## zirconium niobium nitride Zr₂NbN₃ in P3̄m1, No. 164, C at the N position (next to 6 Zr), 1 in 12
DFT-PBE results
mean density of states in a window of roughly ±0.4 eV centred on E_F: 0.361 states/eV per atom

## titanium indium carbide Ti₂InC in P6₃/mmc, No. 194, Mg at the In position, 1 in 8
DFT-r2SCAN results
mean density of states in a window of roughly ±0.4 eV centred on E_F: 0.383 states/eV per atom

## ordered GaSb₀.₇₅P₀.₂₅ in P4̄3m, No. 215
DFT-PBEsol results
mean density of states in a window of roughly ±0.4 eV centred on E_F: 0.043 states/eV per atom

## molybdenum ruthenium nitride MoRuN₂ in P6₃/mmc, No. 194
DFT (LDA) results
mean density of states in a window of roughly ±0.4 eV centred on E_F: 0.733 states/eV per atom

## Co₃Ni₂Cu intermetallic in P3̄m1, No. 164
LAK results
mean density of states in a window of roughly ±0.4 eV centred on E_F: 0.819 states/eV per atom
spin polarization near the Fermi level: -69.05 %
highest spin magnetic moment among all atomic sites: 2.002 Bohr magnetons

## B2 LuAu in Pm-3m, Zr substituting for Lu, 25% Zr
WC results
mean density of states in a window of roughly ±0.4 eV centred on E_F: 0.731 states/eV per atom

## ordered SnS₁.₂₅Te₀.₂₅Se₀.₅ in Cm, No. 8
DFT-r2SCAN results
mean density of states in a window of roughly ±0.4 eV centred on E_F: 0.079 states/eV per atom

## hafnium titanium nitride Hf₅TiN₆ in P4/mmm, No. 123
DFT-PBEsol results
mean density of states in a window of roughly ±0.4 eV centred on E_F: 0.331 states/eV per atom
G_VRH: 174.3 GPa
E_VRH: 435.4 GPa
c11: 519.7 GPa
c12: 253.2 GPa
c13: 108.7 GPa

## W₂Si₃C₅ in R3m, No. 160
BLYP results
mean density of states in a window of roughly ±0.4 eV centred on E_F: 0.292 states/eV per atom

## CoCu intermetallic in R3̄m, No. 166
DFT-PBEsol results
mean density of states in a window of roughly ±0.4 eV centred on E_F: 0.986 states/eV per atom
spin polarization near the Fermi level: -64.38 %
highest spin magnetic moment among all atomic sites: 1.559 Bohr magnetons

## KNb4O5F in P4/mmm
DFT-r2SCAN results
mean density of states in a window of roughly ±0.4 eV centred on E_F: 0.194 states/eV per atom

## PdGa₅ intermetallic in I4/mcm, No. 140, neutral Ga vacancy (10-fold site), 48-atom cell
DFT-PBEsol results
mean density of states in a window of roughly ±0.4 eV centred on E_F: 0.290 states/eV per atom

## Zr2Ti3N5 in C2/m, Sn substituting for Ti (site 1 of 2), 1 in 9
DFT-PBE results
mean density of states in a window of roughly ±0.4 eV centred on E_F: 0.407 states/eV per atom

## GaVC2 in P3m1, Ge substituting for Ga (4-fold site), 1 in 8
DFT-PBEsol results
mean density of states in a window of roughly ±0.4 eV centred on E_F: 0.392 states/eV per atom

## CuS2 in Pa-3, Te substituting for S, 12.5% Te
DFT-PBE results
mean density of states in a window of roughly ±0.4 eV centred on E_F: 0.520 states/eV per atom

## Zr₄Al₂CS in P3̄m1, No. 164, B at the C position, 1 in 4
DFT-PBEsol results
mean density of states in a window of roughly ±0.4 eV centred on E_F: 0.507 states/eV per atom

## HfSn2Te5Se, sheet
DFT (LDA) results
mean density of states in a window of roughly ±0.4 eV centred on E_F: 0.356 states/eV per atom

## platinum nickel silicide Pt₃NiSi₄ in Pm, No. 6, Sb at the Si position (next to 2 Ni, 4 Pt and 2 Si), 12.5% Sb
DFT-PBEsol results
mean density of states in a window of roughly ±0.4 eV centred on E_F: 0.302 states/eV per atom

## NbWSe4 in P-6m2, P substituting for Se (next to 3 W), 25% P
SCAN results
remark: doubtful
mean density of states in a window of roughly ±0.4 eV centred on E_F: 0.624 states/eV per atom

## MnCoNi6 in P4/mmm, neutral Ni vacancy (next to 4 Mn and 8 Ni), 32-atom cell
DFT-PBEsol results
mean density of states in a window of roughly ±0.4 eV centred on E_F: 1.206 states/eV per atom
spin polarization near the Fermi level: -43.84 %
cell spin magnetic moment: 35.01 Bohr magnetons
highest spin magnetic moment among all atomic sites: 3.352 Bohr magnetons

## Sn₅CGe₄ in Imm2, No. 44
DFT-r2SCAN results
mean density of states in a window of roughly ±0.4 eV centred on E_F: 0.082 states/eV per atom

## Ti4CN3 in Pm-3m, S substituting for C, 1 in 4
DFT-PBEsol results
mean density of states in a window of roughly ±0.4 eV centred on E_F: 0.407 states/eV per atom

## Ag3In in P-3m1, neutral Ag vacancy (next to 9 Ag and 3 In), 36-atom cell
DFT-PBEsol results
remark: doubtful
mean density of states in a window of roughly ±0.4 eV centred on E_F: 0.290 states/eV per atom

## platinum telluride Pt₂Te₃ in C2/m, No. 12, neutral Te-on-Pt antisite defect (next to 3 Pt and 3 Te), 30-atom cell
PBE+D3(BJ) results
mean density of states in a window of roughly ±0.4 eV centred on E_F: 0.403 states/eV per atom

## zirconium vanadium cobalt hydride Zr₂VCoH₆ in Amm2, No. 38, Mo at the Zr position (site 2 of 2), 1 in 6
revPBE results
mean density of states in a window of roughly ±0.4 eV centred on E_F: 0.428 states/eV per atom
spin polarization near the Fermi level: -8.32 %
cell spin magnetic moment: 1.903 Bohr magnetons
highest spin magnetic moment among all atomic sites: 1.146 Bohr magnetons

## NiAu₃ intermetallic in C2/m, No. 12
DFT-PBEsol results
remark: doubtful: the average over energy may be far from the value at the Fermi level itself, and can even change the other way
mean density of states in a window of roughly ±0.4 eV centred on E_F: 0.695 states/eV per atom

## LuPd₃ intermetallic in Pm3̄m, No. 221, Ti at the Lu position, 25% Ti
optB88-vdW results
remark: doubtful
mean density of states in a window of roughly ±0.4 eV centred on E_F: 0.410 states/eV per atom

## W4CrMoN6 in P1
DFT-r2SCAN results
mean density of states in a window of roughly ±0.4 eV centred on E_F: 0.460 states/eV per atom
spin polarization near the Fermi level: 14.67 %
highest spin magnetic moment among all atomic sites: 2.450 Bohr magnetons

## Sn3Ge7 in Cm
DFT (LDA) results
mean density of states in a window of roughly ±0.4 eV centred on E_F: 0.086 states/eV per atom

## titanium platinum selenide Ti₂Pt₃Se₁₀ in P3̄m1, No. 164, Al at the Pt position (site 1 of 2), 11.1% Al
rev-vdW-DF2 results
mean density of states in a window of roughly ±0.4 eV centred on E_F: 0.293 states/eV per atom

## orthorhombic PtSi in Pnma, No. 62
DFT (LDA) results
mean density of states in a window of roughly ±0.4 eV centred on E_F: 0.262 states/eV per atom

## WTi4C5 in R-3m
DFT-r2SCAN results
mean density of states in a window of roughly ±0.4 eV centred on E_F: 0.226 states/eV per atom